Calculated properties

When gaseous TaF4(OEt) is calculated with PBE0-D3(BJ), the molecular dipole is 3.86 D, the E(HOMO) is -9.77 eV, the theoretical E_LUMO − E_HOMO is 8.01 eV, the ZPVE is 208.3 kJ/mol, the S° at T = 298 K is 442 J/(mol K) and the harmonic wavenumber of the most intense infrared absorption is 1144 cm⁻¹. When initially unpassivated silver (100) surface with bromine adsorbed to an areal density of 12.0 atoms/nm² (surface unit cell of 1.33 nm²) is calculated with r2SCAN+rVV10 (remark: a rebuilt layer, which a real surface needn't reach), the average Bader charge on added Br atoms coordinated to 4 Ag is -0.48 e and the mean Br-Ag bond length for added Br bonded to 4 Ag is 2.765 Å. When bond scission in NH3* yielding NH2* + H* on Si-terminated HfSi(210) (axes chosen so that b < c < a) is calculated with rev-vdW-DF2 (remark: not checked against measurements), the ΔEr (each adsorbed species calculated separately) is 0.23 eV. When Mo(PhEt)2 adsorbed on Mo(321) (PhEt: ethylbenzene) is calculated with optB88-vdW//rev-vdW-DF2 (remark: the same calculation in rev-vdW-DF2 missed its lab check), the surface binding energy of the adsorbate, Eb (negative if bound) is -5.53 eV and the formation energy (reference species: Mo(s), CH4(g), H2(g)) is 10.73 eV.